Calculated properties

MACE-MPA-0 (machine-learned potential) gives BiSbTi4O11 in Cm (remark: doubtful: the cell and its end members may not have kept one structure) an energy of mixing from Bi2Ti4O11 and Sb2Ti4O11 in the C2/m structure of -3.727 meV/atom.